| compound | system | theory | remark | result |
|---|---|---|---|---|
| polar dissociation of an isolated ZnCl<sub>2</sub>(NH<sub>3</sub>) molecule to ZnCl<sub>2</sub>⁻ and NH<sub>3</sub>⁺ by electron impact | - | ωB97M-V//ωB97X-D3(BJ) | not checked against measurements | thermochemical onset at 0 K 9.87 eV |
| Rh atom inserted into amorphous SiO<sub>2</sub> | q = -1, average of the lowest-energy sites of the cells | DFT (r2SCAN) | a learned potential made the glass | Q<sub>B</sub>(Rh) -0.55 e; total magnetic moment 0 μB |